Within PBEsol, Zr replacing Ti (Zr_Ti) in C4 Hf3 Ti1 (Cmmm) (1 in 4) is found to have a substitution energy of -0.21 eV.

Within PBE, In replacing Nb (In_Nb) in Nb1 Se2 Ta1 Te2 (P-6m2) (25% In) is found to have a mean density of states in a window of roughly ±0.4 eV centred on E_F of 0.676 states/eV per atom.

Within r2SCAN, a nanosheet of As1 C2 P1 Te1 (remark: doubtful: it includes the strain energy of another functional's geometry) is found to have an enthalpy of mixing from the two-dimensional end members C2As2Te and C2P2Te of the same structure type of -9.308 meV/atom.

Al2 In1 N6 Sc3 (C2/m) was studied in LDA (remark: doubtful), where its harmonic average of the effective mass of holes over crystal directions equals 0.703 mₑ.

The (100) surface of Nb2W3Mo2 (C2/m) (9.9 Å film) was studied in r2SCAN, where its mean density of states in a window of roughly ±0.2 eV centred on E_F equals 0.700 states/eV per atom.

A neutral C vacancy (next to 6 Ta) in ZrTa2C3 (P-3m1) (24-atom cell, from the pure elements) was studied in LDA (remark: doubtful: it includes the strain energy of another functional's geometry), where its E_f equals 0.98 eV.

P replacing O (P_O) in BCT-ZnO (under +3% of biaxial strain in the (001) plane, 1 in 16) was studied in PBE+D3(BJ), where its theoretical widest DOS gap near the Fermi level E_F equals 0.491 eV and its theoretical electronic gap between occupied and empty levels equals 0.000 eV. Experimentally, undoped ZnO (phase not stated) has a band gap of 3.35 eV (bulk, listed as optical band gap).

A thin film exposing the (110) face of Co1 Hf1 Si1 (about 8 Å thick (on the ordered crystal's own axes)) was studied in PBE, where its mean density of states in a window of roughly ±0.2 eV centred on E_F equals 0.766 states/eV per atom and its largest atomic spin magnetic moment equals 0.000 μB.

Within rev-vdW-DF2, a nanosheet of Pd1 Pt1 S1 Te1 (R3m) (2 layers) is found to have a mean density of states in a window of roughly ±0.2 eV centred on E_F of 0.557 states/eV per atom.

The (11-20) face of Al2 In1 N4 Y1 (P3m1) (8.5 Å film) was studied in PBE0@PBE, where its IP equals 5.54 eV.

Mo1 P2 Ti1 (Imm2) was studied in PBEsol, where its mean density of states in a window of roughly ±0.2 eV centred on E_F equals 0.215 states/eV per atom, its average Fermi velocity equals 2.814 10⁵ m/s, its polycrystalline shear modulus in the Voigt-Reuss-Hill approximation equals 110.9 GPa, its Hill-averaged Young's modulus equals 279.1 GPa, its ν_VRH equals 0.258 and its polycrystalline longitudinal elastic wave velocity v_l equals 7.564 km s⁻¹.

Within PET-MAD-S 1.6 (machine-learned potential), the (001) face of N2 O1 Zr2 (Pnma) (4.2 Å film) is found to have a γ_surf of 2.45 J/m2.

Hf replacing Sc (Hf_Sc) (site 1 of 2) in N5 Sc3 Y2 (C2/m) (1 in 9) was studied in PBE (remark: doubtful: it includes the strain energy of another functional's geometry), where its substitution energy equals -0.59 eV.

A neutral Hg vacancy (next to 1 Se and 3 Te) in Hg3ZnSe2Te2 (P1) (32-atom cell, from the pure elements) was studied in WC (remark: doubtful: it includes the strain energy of another functional's geometry), where its E_f equals 1.54 eV.

Hf1 N1 Zr1 (Pmn21) was studied in PBEsol, where its mean density of states in a window of roughly ±0.4 eV centred on E_F equals 0.463 states/eV per atom.

The (11-20) face of Mg1 O2 Zn1 (R3m) (8.1 Å film) was studied in PBEsol, where its γ_surf equals 1.24 J/m2.

Within PBE+D3(BJ), a sheet of MoSSe (P-3m1) (2 layers) is found to have an electron affinity (EA) of 3.69 eV.

Bi2 Mg1 O6 Ti1 (R3) was studied in LDA, where its theoretical widest DOS gap near the Fermi level E_F equals 2.590 eV and its theoretical electronic gap between occupied and empty levels equals 2.590 eV.

The (001) face of rock-salt ZrN (6.8 Å film) was studied in PBEsol, where its mean density of states in a window of roughly ±0.2 eV centred on E_F equals 0.314 states/eV per atom.

Al substituting for Ge in Sn2HfGeN4 (Cm) (1 in 4) was studied in PBE, where its unit-cell edge length a equals 9.497 Å, its cell length b equals 5.891 Å, its unit-cell edge length c equals 5.320 Å, its mean distance between the dopant and its 4 nearest neighbours equals 1.909 Å and its relative change in mean atomic volume equals -0.661 %.

Within PBEsol, the (11-20) face of CuPt-ordered AlGaAs2 (8.0 Å film) is found to have an IP of 5.21 eV.

Within RPBE, the (100) face of Ge1 O4 Sn1 (I-4m2) (7.8 Å film) is found to have an electron affinity (EA) of 4.85 eV.

The (11-20) face of P1 W1 (P-6m2) (8.0 Å film) was studied in MACE-MPA-0 (machine-learned potential), where its γ_surf equals 2.19 J/m2.

Neutral interstitial B (B_i) in C1 N5 Ti6 (Cmmm) (24-atom cell) was studied in PBE, where its max. displacement of host atoms equals 0.330 Å.

LiSbTiSnO6 (R3) was studied in MACE-MPA-0 (machine-learned potential) (remark: doubtful: the cell and its end members may not have kept one structure), where its ΔE_mix vs. R3 LiSbSn2O6 and R3 LiSbTi2O6 equals 25.65 meV/atom.

The (11-20) surface of AlBN2 (R3m) (4.3 Å film) was studied in rSCAN (remark: doubtful: it includes the strain energy of another functional's geometry), where its γ_surf equals 1.81 J/m2.

Within SevenNet-l3i5 (machine-learned potential), Cl replacing O (Cl_O) (site 1 of 2) in O3 Sc1 Y1 (R32) (1 in 18) is found to have a substitution energy of 3.42 eV.

Within PBE, the (110) face of roquesite (CuInS2) (5.9 Å film) is found to have an IP of 5.22 eV. When CuInS2 (I-42d) is measured, the ionisation energy is 5.05 eV.

The (110) surface of RuNi (P4/mmm) (9.1 Å film) was studied in PBEsol, where its γ_surf equals 2.91 J/m2.

In8TeSeS6 (Cm) was studied in PBE, where its volume equals 27.9 A^3/atom.

Within PBEsol, Cd3 Se2 Te2 Zn1 (Cmm2) is found to have a volume of 29.2 A^3/atom.

Al1 I3 O9 (P63) was studied in SevenNet-l3i5 (machine-learned potential), where its formation energy equals -0.86 eV atom⁻¹.